At the PBE+D3(BJ) level, the AuInSn(0001) surface (space group R-3m) (film 7.6 angstroms in thickness) shows a near-Fermi-level density of states (DOS, window half-width ≈ 0.2 eV) of 0.542 states/eV per atom.

At the DFT (PBEsol) level, the Ta2NbSi6(001) surface (space group C222) (film 6.6 angstroms in thickness) shows a near-Fermi-level density of states (DOS, window half-width ≈ 0.2 eV) of 0.824 states/eV per atom.

According to vdW-DF-cx, O'3-NaNiO2 (space group C2/m) (remark: doubtful) has a near-Fermi-level density of states (DOS, window half-width ≈ 0.2 eV) of 0.212 states/eV per atom and an electron spin polarization in an energy window around EF of 92.29 %.

At the DFT (PBEsol) level, the Al3In(100) surface (space group I4/mmm) (film 8.4 angstroms in thickness) shows a near-Fermi-level density of states (DOS, window half-width ≈ 0.2 eV) of 0.451 states/eV per atom.